{"compound": "Sr3Cu2AgZn3", "space_group": "P-62c", "method": "BEEF-vdW", "remark": "doubtful: it includes the strain energy of another functional's geometry", "mixing energy relative to SrAgZn and SrCuZn in the P-62m structure [meV per atom]": -0.288}